Computed values

Cr2CoIr5 [#38]; DFT (r2SCAN); stiffness constant D in the magnon dispersion E = Dq²: 5080 meV Å²; exchange stiffness constant Aex: 15 pJ/m
Lu15ScO24 [C2]; DFT (r2SCAN); hole-polaron mass m_pol: 12 m_e
Sc12Co6Al [Im-3]; DFT (r2SCAN); mean spins by Hirshfeld partitioning (Co): 0.72 μB
CaIrGa3 [#107], 193Ir Mössbauer parameters; DFT (r2SCAN); Mössbauer quadrupole splitting of iridium: -0.33 mm/s; electric field gradient Vzz at Ir: -2.12 ×10²¹ V/m²; asymmetry parameter of the electric field gradient at Ir: 0.00
YTiCo11 [Imm2]; r2SCAN + spin-orbit coupling; mL(Y) with spins along the c direction: -0.021 μ_B; mL(Ti) with spins along the c direction: -0.024 μ_B; yttrium orbital moment m_orb for S ∥ a: -0.018 μ_B; titanium orbital moment m_orb for S ∥ a: -0.025 μ_B
TiVBi [I4/mmm]; r2SCAN + spin-orbit coupling; mL(Ti) with spins along the c direction: -0.025 μ_B
Ba(BF4)(PF6) [P-62m], electrons; HSE06 + spin-orbit coupling; S (900 K, doping 1e+21 cm⁻³): -34 μV K⁻¹
CsPoF6 [R-3m]; DFT (r2SCAN); calculated band-gap energy: 0.66 eV
MgAg4Au [#12]; DFT (r2SCAN); modulus of the gold nuclear quadrupole coupling e²Qq/h: 92.2 MHz; highest NQR transition frequency for Au: 46.2 MHz
HfAuZn2 [#123], 197Au Mössbauer parameters; DFT (r2SCAN); Mössbauer quadrupole splitting of gold: 0.80 mm/s; electric field gradient Vzz at Au: 7.52 ×10²¹ V/m²; asymmetry parameter of the electric field gradient at Au: 0.00
InAs(100) deposited on AlSb(100), fit 2; hybrid DFT (HSE06); valence band offset ΔEv (positive if lower in the substrate): -0.19 eV [lab value: the interface of InAs with AlSb: valence band offset = 0.11 eV (AlSb's edge is the higher, 300 K)]
thallium hexachlorostannate [#225], p-type transport; HSE06 + spin-orbit coupling; peak relaxation-time-normalized power factor at 300 K: 14 ×10¹⁰ W/(m K² s); peak relaxation-time-normalized power factor at 600 K: 33 ×10¹⁰ W/(m K² s); peak relaxation-time-normalized power factor at 900 K: 48 ×10¹⁰ W/(m K² s)